DFT results

KSbCl4 (C2/m) | SevenNet-0+D3(BJ) (machine-learned potential) | enthalpy of formation -1.41 eV atom⁻¹
NbSn2S6 (R-3) | r2SCAN+rVV10 | enthalpy of formation -0.75 eV atom⁻¹
FePTe (P21/c) | GGA-PBEsol | bulk modulus B0 144 GPa
Ta3NbO5 (Cm, no. 8) | GGA-PBEsol | enthalpy of formation -1.97 eV atom⁻¹
FeInO4 (I4_1md, no. 109) | HSE06 (remark: doubtful: this method may have relaxed the cell to another structure than the given one) | calculated direct band gap 2.122 eV | maximum local spin moment 3.118 μB
VCl3 (C2/m) | rVV10 | magnetic moment per atom 0.50 μB per atom
Au2CuIn4 (R-3m, no. 166) | WC (remark: doubtful: it includes the strain energy of another functional's geometry) | enthalpy of formation -0.11 eV atom⁻¹
CsLaTe2 (P63/mmc) | MACE-MPA-0 (machine-learned potential) | volume per atom 44.4 A^3/atom
Ba2LaTaO6 (R-3, no. 148), under uniaxial strain of +1.5% in the [1-100] direction, other dimensions fixed | HSE06 (remark: doubtful) | effective mass of electrons 0.74 m₀
TiCo4Cu3 (I4/mmm), at 9 GPa | r²SCAN (remark: doubtful) | calculated density 8.776 g/cm^3 | average nearest-neighbor distance 2.468 Å | mean distance between the copper site and the 8 closest atoms 2.498 Å
Zr4CN (Cmmm) | MN12-SX | near-Fermi-level density of states (DOS, window half-width ≈ 0.2 eV) 0.421 states/eV per atom
CaSrV2O6 (I-42m), at 4 GPa | MACE-MPA-0 (machine-learned potential) | volume per atom 11.4 A^3/atom
double perovskite Sr2AlTaO6 (Fm-3m), +1.5% biaxial strain in the (110) plane, other dimensions held | r²SCAN | effective mass of electrons 0.89 m₀
Ni3Si4 (C2/m, no. 12), (010) biaxial strain, ε = +2.4% | SevenNet-l3i5 (machine-learned potential) | volume per atom 12.8 A^3/atom
Hf2TeSeH2Br2 (Pm, no. 6) | r2SCAN+D3(BJ) | calculated band gap 1.85 eV
BeCu3O4 (P-43m, no. 215) | SevenNet-0 (machine-learned potential) (remark: doubtful: the cell is unstable against strain in DFT) | arithmetic mean of the Voigt and Reuss shear moduli 29.81 GPa | Hill Young's modulus EH 83.58 GPa | elastic stiffness c11 164.6 GPa | elastic stiffness c12 130.8 GPa | elastic stiffness c44 43.58 GPa | Poisson's ratio νH in the Hill approximation 0.402